Simulation summary

crystal  space group  system  functional  c lattice constant [Å]  ρ_calc [g/cm³]  mean nearest-neighbour distance [Å]  shortest bond length from Te to its first coordination sphere [Å]  d_max from Te to its first coordination shell [Å]  average lateral strain [%]
Rh3Te8  R-3  -0.75% [1-100] uniaxial strain  GGA-PBEsol  10.93  8.462  2.637  2.634  2.890  0.199